DFT-LDA predicts that CsRbPdCuCl6 (space group I-4m2) (remark: doubtful: it includes the strain energy of another functional's geometry) has an alloy formation enthalpy from the I4/mmm parent compounds Cs₂PdCuCl₆ and Rb₂PdCuCl₆ of 4.128 meV per atom.